Simulation summary

Formula & Symmetry & System & Method & Remark & Result \\
\hline
CTe₂ & Pa3̄ & - & r2SCAN+rVV10 & - & V/N 35 Å^3/atom \\
ZnZr₅ & P4/mmm & - & MACE-MPA-0 (machine-learned potential) & - & G_Hill 25.44 GPa; isotropic Young's modulus in the Voigt–Reuss–Hill (VRH) scheme 69.82 GPa; single-crystal elastic constant C11 128.2 GPa; single-crystal elastic constant C12 55.53 GPa; single-crystal elastic constant C13 88.14 GPa; single-crystal elastic constant C33 100.5 GPa \\
FeCo2Ni & P2/m & - & AM05 & - & density of states N(E) averaged over approximately EF ± 0.2 eV 0.862 states/eV per atom; average Fermi velocity 3.058 10⁵ m/s; spin polarization around the Fermi energy -62.44 %; maximum spin magnetic moment on a single atom 2.546 μ_B \\
Al₁₂Pt₃Co & P4/mmm & -0.75% biaxial strain in the (001) plane & MS1 & - & density of states N(E) averaged over approximately EF ± 0.4 eV 0.393 states/eV per atom; strain-induced change in total energy 1.493 meV/atom; direction-averaged in-plane stress σip (positive for tension) -2.178 GPa \\
HfNbTi₂Si₄ & Pmmm & - & SCAN & - & computed electronic band gap 0.0 eV \\
AlIn₅N₃P₃ & P3m1 & - & HSE06 & doubtful: it includes the strain energy of another functional's geometry & ΔHf -0.1 eV atom⁻¹ \\
C₂N₂Se₃ & Pnma & at 1 GPa & DD-r2SCANH & - & computed electronic band gap 3.6 eV \\
Cd₂PbSeTe₂ & I4/mmm & - & LDA & - & density of states N(E) averaged over approximately EF ± 0.2 eV 0.331 states/eV per atom \\